Simulation summary

When Ge2In2O5 in P-3m1 is calculated with r2SCAN+rVV10, the ΔEf is -1.2 eV per atom.
We ran rev-vdW-DF2 on corundum-type chromium sesquioxide (at 10 GPa) and found that its total magnetic moment per atom is 0.0 μB per atom.